According to LDA, ZrSe2 (I41/amd) has a D(E) averaged from about 0.2 eV below to about 0.2 eV above EF of 0.078 states/eV per atom. At the revTPSS level, HfZrCN (No. 160) shows a D(E) averaged from about 0.2 eV below to about 0.2 eV above EF of 0.242 states/eV per atom and an average Fermi velocity of 8.503 10⁵ m/s. At the r2SCAN+D3(BJ) level, tantalum platinum selenide (TaPtSe₄) (No. 10) shows a D(E) averaged from about 0.2 eV below to about 0.2 eV above EF of 0.509 states/eV per atom. According to PBEsol, SiC (No. 194) has a D(E) averaged from about 0.2 eV below to about 0.2 eV above EF of 0.115 states/eV per atom. According to PBE+D4, InBP2 (R3m) (remark: doubtful) has a D(E) averaged from about 0.2 eV below to about 0.2 eV above EF of 0.055 states/eV per atom. At the vdW-DF-cx level, Mo₂PSe₂ (No. 166) (at the lattice parameters of Mo₂PTe₂) shows a D(E) averaged from about 0.2 eV below to about 0.2 eV above EF of 0.876 states/eV per atom, a near-EF spin polarization of 22.43 % and a maximum atom-resolved spin moment of 0.161 μ_B. At the MS2 level, the Ni-Ag-Sn compound Ni₂AgSn (No. 225) (uniaxially strained by +3% along [111]) shows a D(E) averaged from about 0.2 eV below to about 0.2 eV above EF of 0.530 states/eV per atom and an average Fermi velocity of 6.572 10⁵ m/s. According to PBE, a freestanding sheet of VHfS₂Se₂ (remark: doubtful) has a D(E) averaged from about 0.2 eV below to about 0.2 eV above EF of 0.471 states/eV per atom. At the PBEsol level, RhCoCuAl (F-43m) shows a D(E) averaged from about 0.2 eV below to about 0.2 eV above EF of 1.031 states/eV per atom, an average Fermi velocity of 2.460 10⁵ m/s, a near-EF spin polarization of -71.57 %, a maximum atom-resolved spin moment of 0.916 μ_B, an orientationally averaged unscreened plasma frequency of 4.580 eV and a directionally averaged resistivity–mean free path product of 9.366 10⁻¹⁶ Ω m². In experiments on VC (Fm-3m), the shear modulus is 159 GPa and the Young's modulus is 430 GPa (cubic). According to PBE, rock-salt VC (Fm-3m) has a D(E) averaged from about 0.2 eV below to about 0.2 eV above EF of 0.567 states/eV per atom, an average Fermi velocity of 4.647 10⁵ m/s, a VRH shear modulus G of 212.1 GPa, a Young's modulus (Voigt–Reuss–Hill average) of 517.0 GPa, a C11 of 643.6 GPa and a C12 of 138.2 GPa. At the PBE level, the Au-In compound AuIn (No. 221) shows a D(E) averaged from about 0.2 eV below to about 0.2 eV above EF of 0.433 states/eV per atom and a relative energy vs. the P4/mmm polymorph of -3.68 meV/atom. According to PBEsol, Mn2CoO3 (Immm) (-1.6% biaxial strain in the (001) plane) has a D(E) averaged from about 0.2 eV below to about 0.2 eV above EF of 0.561 states/eV per atom, a near-EF spin polarization of 4.10 %, a maximum atom-resolved spin moment of 4.021 μ_B, a strain energy of 3.466 meV/atom and a mean biaxial stress (tension positive) of -3.354 GPa. At the PBEsol level, PtCoGeSi (Pm) (at 7.5 GPa) shows a D(E) averaged from about 0.2 eV below to about 0.2 eV above EF of 0.248 states/eV per atom. At the PBEsol level, Sr2GaAl2Ge (Pmm2) (-0.75% biaxial strain in the (100) plane) shows a D(E) averaged from about 0.2 eV below to about 0.2 eV above EF of 0.361 states/eV per atom, a strain energy of 1.108 meV/atom and a mean biaxial stress (tension positive) of -0.801 GPa. According to rev-vdW-DF2, niobium tungsten telluride (NbWTe₄) (No. 187) has a D(E) averaged from about 0.2 eV below to about 0.2 eV above EF of 0.573 states/eV per atom. At the PBEsol level, palladium silicide (PdSi) (No. 198) (at the lattice parameters of CoSi) shows a D(E) averaged from about 0.2 eV below to about 0.2 eV above EF of 0.307 states/eV per atom. At the rev-vdW-DF2 level, Pt4Pd (R-3m) (+1.6% biaxial strain in the (0001) plane, other dimensions held) shows a D(E) averaged from about 0.2 eV below to about 0.2 eV above EF of 1.957 states/eV per atom. At the PBE level, the W-Mo-Ni compound WMo₂Ni₂ (No. 12) (uniaxially strained by +1% along [100]) shows a D(E) averaged from about 0.2 eV below to about 0.2 eV above EF of 0.717 states/eV per atom, a strain energy of 1.350 meV/atom and a σ_uniaxial (tensile > 0) of 3.021 GPa. At the RPBE level, tantalum niobium tungsten carbide (Ta₂NbW₂C₅) (No. 166) shows a D(E) averaged from about 0.2 eV below to about 0.2 eV above EF of 0.323 states/eV per atom. At the AM05 level, FeCoNi2 (R-3m) (-1.5% biaxial strain in the (0001) plane) shows a D(E) averaged from about 0.2 eV below to about 0.2 eV above EF of 1.053 states/eV per atom, an average Fermi velocity of 3.090 10⁵ m/s, a near-EF spin polarization of -60.00 %, a maximum atom-resolved spin moment of 2.269 μ_B, a strain energy of 7.583 meV/atom and a mean biaxial stress (tension positive) of -7.859 GPa. At the r2SCAN+D4 level, In₂BSb₃ (No. 44) (uniaxially strained by +1.2% along [001]) shows a D(E) averaged from about 0.2 eV below to about 0.2 eV above EF of 0.045 states/eV per atom. At the rSCAN level, simple cubic Bi shows a D(E) averaged from about 0.2 eV below to about 0.2 eV above EF of 0.519 states/eV per atom and an average Fermi velocity of 17.70 10⁵ m/s. At the PBEsol level, stumpflite (PtSb) shows a D(E) averaged from about 0.2 eV below to about 0.2 eV above EF of 0.449 states/eV per atom. According to LDA, hafnium niobium nitride (HfNb₄N₅) (No. 139) has a D(E) averaged from about 0.2 eV below to about 0.2 eV above EF of 0.378 states/eV per atom.